Simulation summary

When the gas-phase dissociation SbH(iPr)2 → Sb(iPr)2 + H is calculated with B2GP-PLYP-D3(BJ)//ωB97X-D3(BJ) (remark: not checked against measurements), the bond dissociation energy at 0 K is 2.75 eV.
When Si at the site of an aluminum dangling bond with three N neighbours, near the interface of Si₃N₄ grown on the polar faces of Al₀.₂₅Ga₀.₇₅N (cation-polar (0001) Al₀.₂₅Ga₀.₇₅N/Si₃N₄ interface #1, site 0.7 Å into Al₀.₂₅Ga₀.₇₅N) is calculated with HISS (remark: one site in one model; one charge is only metastable; the carrier is trapped on other atoms nearby; the same calculation in HSE06 missed its lab check), the energy of the 0/-1 transition level relative to the valence-band edge of Al₀.₂₅Ga₀.₇₅N is 4.94 eV and the energy of the -1/-2 transition level relative to the valence-band edge of Al₀.₂₅Ga₀.₇₅N is 5.12 eV.
We ran HISS + one-dimensional multiphonon theory with HSE06 coupling on a vacancy–lanthanum defect pair (V_O–La_Zr) in hafnium zirconium oxide HfZrO₄ (Pc, no. 7) (O site, CN = 1 Hf + 2 Zr, ⟨d⟩ = 2.11 Å, M = 0 μB (q = -1) and 1 μB (q = -2)) (remark: one charge is never the lowest (negative U); such values missed their lab check badly, and real capture can be far faster) and found that its direct multiphonon-emission cross section for conduction-band electron capture at 300 K, q = -1 is 1.4e-17 cm².
We ran r2SCAN+rVV10 on AsH₃ on GaN(0001) terminated by a 3:1 mix of NH₂ and NH₃ on the top Ga atoms (associative (non-dissociative) adsorption at 0.95 nm⁻²) (remark: the slab has an unscreened polarization field) and found that its adsorbate net charge from Bader analysis is -0.01 e and its adsorption-induced vacuum level shift is 0.06 eV.
We ran transition-state theory on r2SCAN+rVV10 with PBEsol's prefactor on a lone Cr ad-atom on Pd(100) (remark: this method missed its lab check on barriers; the slab's magnetism may be an artefact) and found that its hopping rate per path in the easiest direction at 25 °C is 10 s⁻¹, its hopping rate per path in the easiest direction at 100 °C is 2300 s⁻¹, its hopping rate per path in the easiest direction at 250 °C is 1e+06 s⁻¹ and its hopping rate per path in the easiest direction at 400 °C is 3.1e+07 s⁻¹.
We ran DD-PBE0 on HSE06 geometries on a silver substitutional on zirconium (Ag_Zr) in baddeleyite (ZrO₂) (charge +2, spin 1/2, about C1 symmetry, nucleus: O with 1 Ag at 2.06 Å and 3 Zr at 2.19 to 2.38 Å, 2.72 Å from the atom with the most spin) (remark: a lower, rearranged state exists) and found that its a_iso(¹⁷O) is -4.82 MHz, its ¹⁷O dipolar hyperfine coupling T (A∥ = a_iso + 2T) is -5.34 MHz, its ¹⁷O quadrupole coupling constant is -7.88 MHz and its Voronoi spin population of the atom is 0.034 electrons.
When SiH₄* → SiH₃* + H* on Si-terminated RhSi(011) (MnP type, b < a < c) with 8.8 Cl nm⁻² preadsorbed (1.58 nm² of surface per periodic cell) is calculated with r2SCAN+rVV10//rev-vdW-DF2 (remark: the same calculation in rev-vdW-DF2 missed its lab check on clean surfaces' barriers; the saddle is mainly another motion than the bond's breaking; it binds differently on the clean surface), the ΔETS relative to the clean surface (gas-phase reference for both) is 0.44 eV.
When the aqueous-phase reaction of HF plus HCl with the low-k SiCOH model cluster Si(OSiH₃)(CH₃)₂–OSiH₃ that breaks the Si–O bond (extra explicit H2O: 3, etchant: 1 mol/L, preassociated, mechanism: associative) is calculated with PBE0-D3(BJ)/SMD//B3LYP-D4 (remark: this method missed its lab check; in ωB97M-V/SMD it lies below a neighboring minimum, so is no barrier from that side), the ΔG(isolated reactants → transition state 2) for cleavage of the Si–O bond at 25 °C is 77.9 kJ/mol.
When the anation of aqueous [RuI(H₂O)₅]²⁺ by I⁻ yielding [RuI₂(H₂O)₄]⁺ + H₂O is calculated with PBE0-D3(BJ)/SMD//B3LYP-D4 with 12 explicit outer waters (remark: the same calculation in ωB97M-V/SMD missed its lab check; the method's mean absolute error on like measurements is 3.3 log units), the binding constant expressed as log10 K at 25 °C is 3.2.
We ran HSE06-D3(BJ)//r2SCAN+rVV10 on the reaction C2H5* → H* + C2H4(g) (β-hydride elimination; the group's β H atom goes to a surface P atom that is bonded to its site) at two bonded surface atoms (Ga-C2H5 and bare P) on otherwise adsorbate-free GaP(110) surface (cell cross-section 1.25 nm² parallel to the surface) (remark: not checked against measurements) and found that its reaction energy to the separated products is 1.26 eV, its pre-desorption reaction energy (to adsorbed products) is 0.64 eV and its desorption energy of the volatile product is 0.62 eV.
We ran optB86b-vdW on a bilayer of ZrSSe (Se-Zr-S from the bottom) on ZrSSe (S-Zr-Se from the bottom) in AbC BcA stacking (stacking order: bottom → top, anions: uppercase) (remark: not checked against measurements) and found that its theoretical Eg is 0.53 eV.
When the gas-phase abstraction IrH(CO)4 + Cl → Ir(CO)4 + HCl is calculated with r2SCAN-D4//ωB97X-D3(BJ) (remark: the same calculation in ωB97M-V missed its lab check on transition metals' reaction enthalpies; strong spin-orbit coupling is left out), the 298 K reaction enthalpy is -135.1 kJ/mol.
When a surface O atom (bonded to Si, and to Nb of the adsorbate; 0.5 Å below the adsorbate-free surface's top heavy atom) beside the adsorbed product of the step O-H* + O-NbF4* → (O)2NbF3* + HF (earlier: NbF5 monomer binds at O-H and loses F as HF) on non-crystalline SiO₂ carrying 4.1 OH per nm² of surface (adsorption density 0.69 nm⁻²) is calculated with r2SCAN on r2SCAN+rVV10 geometries (remark: one small patch, and a learned potential made the glass; the surface is metastable, as it has a lower form; the product may have lower forms), the atoms-in-molecules (AIM) charge on O in the ground state is -1.34 e and the QTAIM charge of O in the presence of the core hole, including the hole's charge is -0.80 e.
We ran HISS on N on O's site with added H near the interface of amorphous Al2O3 on amorphous InGaZnO4 (2.7 Å into the amorphous Al2O3 from interface 1) (remark: one site in one model; a metastable level in HSE06; the passivant doesn't stay bonded at the defect; includes a wider rearrangement of the stack; the same calculation in HSE06 missed its lab check) and found that its defect level (+3/+2) above EV of a-InGaZnO₄ is 2.62 eV and its defect level (+2/+1) above EV of a-InGaZnO₄ is 2.28 eV.
When an O atom (bonded to 4 In; 3.41 Å from the defect) at an O vacancy holding one H (charge -1; as H on metal; the missing O was bonded to 1 In, 2 Ga and 1 Zn; nearest metals Ga at 1.6 Å, Ga at 1.6 Å, Zn at 2.1 Å, In at 2.1 Å and In at 3.7 Å) in amorphous In-Ga-Zn oxide (In:Ga:Zn = 2:1:1) is calculated with HSE06 on r2SCAN geometries (remark: such values missed their lab check; a learned potential made the glass; it may ionize in a larger cell; metals trap two of the electrons, and in HSE06 such forms are almost never as stable as charge +1; the sign means little, as η is near 1), the electric quadrupole coupling constant C_Q of the O-17 nucleus is -3.11 MHz.
We ran PBE0-D3(BJ)/SMD//B3LYP-D4 on H₃PO₄-mediated Al–N bond scission in the AlN model cluster AlF₂(H₂O)-NHAl(OH)₂(H₂O) in water (explicit solvation by 3 further H2O, 1 mol dm⁻³ etchant, mechanism in which the metal first coordinates the new ligand) (remark: this method missed its lab check; no saddle was found, so a constrained structure stands in for it; includes the metal's uptake of water; the metal may hold too few waters; forms with a further bridge, which can be much lower, were left out) and found that its ΔG(isolated reactants → transition state 2) for cleavage of the Al–N bond at 25 °C is 9.0 kJ/mol.
We ran r2SCAN+rVV10 on rescaled r2SCAN geometries on F bound to the Ir vacancy in iridium silicide IrSi (Pnma, no. 62) (remark: not checked against measurements) and found that its base-10 logarithm of the number of vacancies per host atom needed to bind half of the fluorine atoms at 100 °C is -33.2, its base-10 logarithm of the number of vacancies per host atom needed to bind half of the fluorine atoms at 400 °C is -18.4 and its base-10 logarithm of the number of vacancies per host atom needed to bind half of the fluorine atoms at 800 °C is -11.6.
We ran rev-vdW-DF2//r2SCAN+rVV10 on the etch step (*Si)2(*SiCl)SiCl + Cl(g) → (*Si)(*SiCl)SiCl2 + *Si• (Cl• breaking the Si-Si back bond; biaxially strained by -2%) on (2×1) Si(100) with Cl on every dimer atom, one each (simulation cell with a 1.14 nm² cross-section parallel to the surface) (remark: not checked against measurements; its electronic state is in doubt; the radical is already chemically bound; without the halogen atom's spin-orbit coupling) and found that its adsorption energy before reaction (negative if bound) is -1.56 eV.
When threefold-coordinated Si atom bonded to two Si and one O, close to the HfSiO₄/Si(001) interface (0.6 Å into the Si from interface 2, the lower (001) face of Si against HfSiO4, total charge +1, reaction: Si-H → bare Si + H in a nearby bond) is calculated with HSE06 + transition-state theory with a kT/h prefactor (remark: one path at one site in one model; the products have a lower arrangement; this method missed its lab check), the log10(k_reverse [s⁻¹]) at 125 °C, incl. ZPE is 7.6 and the log10(k_reverse [s⁻¹]) at 400 °C, incl. ZPE is 10.0.
When the reaction Si-C + H2S → Si-SH + H-C of one molecule with one Si-C bond in amorphous Si₄₀O₄₀N₁₈C₁₀H₁₄ cell representing SiOCN with 11 at.% H (single representative site, bond length 1.86 Å, nearest neighbors 2 O, 1 N and 1 C for the attacked Si and 2 H and 2 Si for the leaving C, whose other bonds lie at 109°, 110° and 112° to the breaking bond) is calculated with PBE0-D3(BJ) on r2SCAN+rVV10 geometries (remark: the glass is a bond-switching model), the theoretical band gap at Γ of the host cell before the molecule is added is 6.46 eV, the theoretical Γ-point band gap of the supercell in the pre-reaction complex is 6.25 eV, the theoretical transition-state band gap at Γ is 5.03 eV and the theoretical band gap Eg of the simulation cell (Γ point, product) is 6.18 eV.
When the band of the antisymmetric deformation of CH3 bonded to C (2 modes per cell) at the reacting site after the step Ge-H* + Hf(NEtMe)4 → Ge-NEtMe* + HfH(NEtMe)3 on Ge(100)-(2×1), with one H on each dimer atom (1.3 nm² cell) is calculated with r2SCAN+rVV10 (remark: the product may have lower forms), the lowest harmonic frequency in the band is 1475 1/cm and the ν̃_harm of the band's highest-wavenumber component is 1492 1/cm.
When Ga on Al's site next to Zn on Al's site in α-Al2O3 (R-3c) (charge +1, spin 1, about C1 symmetry, nucleus: Zn with 6 O at 1.92 to 2.23 Å, part of the defect, 2.23 Å from the atom with the most spin) is calculated with r2SCAN on HSE06 geometries (remark: HSE06, which gave the structure, may spread the hole too far), the ⁶⁷Zn quadrupolar coupling constant CQ is -9.92 MHz and the Voronoi spin population of the atom is 0.184 electrons.
When a Zn atom (bonded to 4 O; 3.10 Å from the defect) at an O vacancy holding two H (charge +2; as one H on metal and a hydroxyl; the missing O was bonded to 1 Ga and 3 Zn; nearest metals Ga at 1.8 Å, Zn at 1.9 Å, Zn at 2.5 Å, Ga at 3.2 Å and Zn at 3.2 Å) in amorphous Ga-Zn-O with Ga:Zn = 1:5 is calculated with DFT-r2SCAN (remark: not checked against measurements; a learned potential made the glass; without the cell's charged background, about 0.2 eV higher per unit of positive charge; with the core hole its sign may differ), the Zn 1s binding energy shift in the initial-state approximation, relative to the Zn mean in the pristine film is 0.47 eV and the defect-induced initial-state shift in the Zn 1s binding energy of the same atom is 0.14 eV.
We ran HSE06 on r2SCAN geometries on an O atom (bonded to 4 In; 2.88 Å from the defect) at an O vacancy holding one H (charge +1; as H on metal; the missing O was bonded to 4 In; nearest metals In at 2.0 Å, In at 2.0 Å, In at 2.3 Å, In at 3.6 Å and In at 3.6 Å) in amorphous multicomponent oxide with In, Ga and Zn cations in a mole ratio of 5:1:3 (remark: such values missed their lab check; a learned potential made the glass) and found that its electric quadrupole coupling constant C_Q of the O-17 nucleus is 3.58 MHz.